{"formula": "amorphous Zr53Cu20Ni16Ta11", "xc": "r²SCAN", "remark": "a learned potential made the glass; this method failed its lab check", "κ_tot at 100 K [W m⁻¹ K⁻¹]": 2.02, "κ_tot at 150 K [W m⁻¹ K⁻¹]": 2.86, "κ_tot at 200 K [W m⁻¹ K⁻¹]": 3.66, "κ_tot at 250 K [W m⁻¹ K⁻¹]": 4.45, "κ_tot at 400 K [W m⁻¹ K⁻¹]": 6.80, "κ_tot at 500 K [W m⁻¹ K⁻¹]": 8.37}
{"formula": "Al₈Cu₄₆Zr₄₆ amorphous alloy", "xc": "r²SCAN", "remark": "a learned potential made the glass; this method failed its lab check", "κ_tot at 100 K [W m⁻¹ K⁻¹]": 1.89, "κ_tot at 150 K [W m⁻¹ K⁻¹]": 2.67, "κ_tot at 200 K [W m⁻¹ K⁻¹]": 3.42, "κ_tot at 250 K [W m⁻¹ K⁻¹]": 4.15, "κ_tot at 400 K [W m⁻¹ K⁻¹]": 6.35, "κ_tot at 500 K [W m⁻¹ K⁻¹]": 7.82}
{"formula": "a-N₂₁Ni₃₀W₄₉", "xc": "r²SCAN", "remark": "a learned potential made the glass; this method failed its lab check", "κ_tot at 600 K [W m⁻¹ K⁻¹]": 8.69}
{"formula": "Mo₃₆W₆₄ amorphous alloy", "xc": "r²SCAN", "remark": "a learned potential made the glass; some cells are partly ordered; this method failed its lab check", "κ_tot at 100 K [W m⁻¹ K⁻¹]": 2.50, "κ_tot at 150 K [W m⁻¹ K⁻¹]": 3.57, "κ_tot at 200 K [W m⁻¹ K⁻¹]": 4.62, "κ_tot at 250 K [W m⁻¹ K⁻¹]": 5.66, "κ_tot at 400 K [W m⁻¹ K⁻¹]": 8.83, "κ_tot at 500 K [W m⁻¹ K⁻¹]": 11.0}
{"formula": "Al₅W₂₈Zr₆₇ amorphous alloy", "xc": "r²SCAN", "remark": "a learned potential made the glass; some cells are partly ordered; this method failed its lab check", "κ_tot at 100 K [W m⁻¹ K⁻¹]": 2.08, "κ_tot at 150 K [W m⁻¹ K⁻¹]": 2.97, "κ_tot at 200 K [W m⁻¹ K⁻¹]": 3.84, "κ_tot at 250 K [W m⁻¹ K⁻¹]": 4.71, "κ_tot at 400 K [W m⁻¹ K⁻¹]": 7.30, "κ_tot at 500 K [W m⁻¹ K⁻¹]": 9.04}
{"formula": "Ca₀.₇Mg₀.₂La₀.₁ amorphous alloy", "xc": "r²SCAN", "remark": "a learned potential made the glass; this method failed its lab check", "κ_tot at 100 K [W m⁻¹ K⁻¹]": 2.51, "κ_tot at 150 K [W m⁻¹ K⁻¹]": 3.65, "κ_tot at 200 K [W m⁻¹ K⁻¹]": 4.78, "κ_tot at 250 K [W m⁻¹ K⁻¹]": 5.90, "κ_tot at 400 K [W m⁻¹ K⁻¹]": 9.23, "κ_tot at 500 K [W m⁻¹ K⁻¹]": 11.4}
{"formula": "Ta₀.₅Ir₀.₅ amorphous alloy", "xc": "r²SCAN", "remark": "a learned potential made the glass; some cells are partly ordered; this method failed its lab check", "κ_tot at 100 K [W m⁻¹ K⁻¹]": 1.64, "κ_tot at 150 K [W m⁻¹ K⁻¹]": 2.28, "κ_tot at 200 K [W m⁻¹ K⁻¹]": 2.90, "κ_tot at 250 K [W m⁻¹ K⁻¹]": 3.51, "κ_tot at 400 K [W m⁻¹ K⁻¹]": 5.35, "κ_tot at 500 K [W m⁻¹ K⁻¹]": 6.61}
{"formula": "amorphous Ni69La25P6", "xc": "r²SCAN", "remark": "a learned potential made the glass; this method failed its lab check", "κ_tot at 100 K [W m⁻¹ K⁻¹]": 1.41, "κ_tot at 150 K [W m⁻¹ K⁻¹]": 1.97, "κ_tot at 200 K [W m⁻¹ K⁻¹]": 2.52, "κ_tot at 250 K [W m⁻¹ K⁻¹]": 3.06, "κ_tot at 400 K [W m⁻¹ K⁻¹]": 4.71, "κ_tot at 500 K [W m⁻¹ K⁻¹]": 5.85}
{"formula": "Cu₂₀Nb₁₅Ni₂₀Ti₁₅Zr₃₀ amorphous alloy", "xc": "r²SCAN", "remark": "a learned potential made the glass; this method failed its lab check", "κ_tot at 600 K [W m⁻¹ K⁻¹]": 9.75}
{"formula": "amorphous Ta62Cu23Ir8Pt7", "xc": "r²SCAN", "remark": "a learned potential made the glass; some cells are partly ordered; this method failed its lab check", "κ_tot at 600 K [W m⁻¹ K⁻¹]": 9.72}
{"formula": "a-Cu₂₁Mg₂₃N₂₈Ti₂₈", "xc": "r²SCAN", "remark": "a learned potential made the glass; the alloy has partly unmixed; some cells are partly ordered; this method failed its lab check", "κ_tot at 600 K [W m⁻¹ K⁻¹]": 6.74}
{"formula": "Al₂₂W₄₉Zn₂₉ amorphous alloy", "xc": "r²SCAN", "remark": "a learned potential made the glass; some cells are partly ordered; this method failed its lab check", "κ_tot at 600 K [W m⁻¹ K⁻¹]": 7.98}
{"formula": "Al₁₃Cu₃₁Ni₉Zr₄₇ amorphous alloy", "xc": "r²SCAN", "remark": "a learned potential made the glass; this method failed its lab check", "κ_tot at 600 K [W m⁻¹ K⁻¹]": 9.05}
{"formula": "amorphous Ni65Ta30B5", "xc": "r²SCAN", "remark": "a learned potential made the glass; some cells are partly ordered; this method failed its lab check", "κ_tot at 100 K [W m⁻¹ K⁻¹]": 1.97, "κ_tot at 150 K [W m⁻¹ K⁻¹]": 2.79, "κ_tot at 200 K [W m⁻¹ K⁻¹]": 3.56, "κ_tot at 250 K [W m⁻¹ K⁻¹]": 4.31, "κ_tot at 400 K [W m⁻¹ K⁻¹]": 6.53, "κ_tot at 500 K [W m⁻¹ K⁻¹]": 8.02}
{"formula": "Si₁₉Ti₁₁W₇₀ amorphous alloy", "xc": "r²SCAN", "remark": "a learned potential made the glass; some cells are partly ordered; this method failed its lab check", "κ_tot at 100 K [W m⁻¹ K⁻¹]": 1.79, "κ_tot at 150 K [W m⁻¹ K⁻¹]": 2.53, "κ_tot at 200 K [W m⁻¹ K⁻¹]": 3.25, "κ_tot at 250 K [W m⁻¹ K⁻¹]": 3.97, "κ_tot at 400 K [W m⁻¹ K⁻¹]": 6.13, "κ_tot at 500 K [W m⁻¹ K⁻¹]": 7.60}
{"formula": "Ti₀.₇₅Al₀.₂₅ amorphous alloy", "xc": "r²SCAN", "remark": "a learned potential made the glass; some cells are partly ordered; this method failed its lab check", "κ_tot at 100 K [W m⁻¹ K⁻¹]": 1.76, "κ_tot at 150 K [W m⁻¹ K⁻¹]": 2.48, "κ_tot at 200 K [W m⁻¹ K⁻¹]": 3.12, "κ_tot at 250 K [W m⁻¹ K⁻¹]": 3.73, "κ_tot at 400 K [W m⁻¹ K⁻¹]": 5.55, "κ_tot at 500 K [W m⁻¹ K⁻¹]": 6.81}
{"formula": "Si₃₈Zr₆₂ amorphous alloy", "xc": "r²SCAN", "remark": "a learned potential made the glass; this method failed its lab check", "κ_tot at 600 K [W m⁻¹ K⁻¹]": 7.41}
{"formula": "amorphous Ti39Zr32W29", "xc": "r²SCAN", "remark": "a learned potential made the glass; some cells are partly ordered; this method failed its lab check", "κ_tot at 100 K [W m⁻¹ K⁻¹]": 2.09, "κ_tot at 150 K [W m⁻¹ K⁻¹]": 2.97, "κ_tot at 200 K [W m⁻¹ K⁻¹]": 3.82, "κ_tot at 250 K [W m⁻¹ K⁻¹]": 4.66, "κ_tot at 400 K [W m⁻¹ K⁻¹]": 7.20, "κ_tot at 500 K [W m⁻¹ K⁻¹]": 8.90}
{"formula": "B₈Ni₇Si₂₃Ta₆₂ amorphous alloy", "xc": "r²SCAN", "remark": "a learned potential made the glass; this method failed its lab check", "κ_tot at 600 K [W m⁻¹ K⁻¹]": 8.12}
{"formula": "Nb₀.₂₅Ni₀.₂₅Ti₀.₂₅Zr₀.₂₅ amorphous alloy", "xc": "r²SCAN", "remark": "a learned potential made the glass; this method failed its lab check", "κ_tot at 600 K [W m⁻¹ K⁻¹]": 10.9}
{"formula": "amorphous Zr67Ti33", "xc": "r²SCAN", "remark": "a learned potential made the glass; some cells are partly ordered; this method failed its lab check", "κ_tot at 600 K [W m⁻¹ K⁻¹]": 10.5}
{"formula": "Mo₀.₈Si₀.₂ amorphous alloy", "xc": "r²SCAN", "remark": "a learned potential made the glass; this method failed its lab check", "κ_tot at 100 K [W m⁻¹ K⁻¹]": 2.33, "κ_tot at 150 K [W m⁻¹ K⁻¹]": 3.32, "κ_tot at 200 K [W m⁻¹ K⁻¹]": 4.26, "κ_tot at 250 K [W m⁻¹ K⁻¹]": 5.18, "κ_tot at 400 K [W m⁻¹ K⁻¹]": 7.91, "κ_tot at 500 K [W m⁻¹ K⁻¹]": 9.76}
{"formula": "W₀.₇Al₀.₃ amorphous alloy", "xc": "r²SCAN", "remark": "a learned potential made the glass; some cells are partly ordered; this method failed its lab check", "κ_tot at 600 K [W m⁻¹ K⁻¹]": 8.82}